Q: What does HSE06 give for rhombohedral CaCu$_2$Si [R$\bar{3}$m]?
A: The formation energy is -0.3 eV/atom.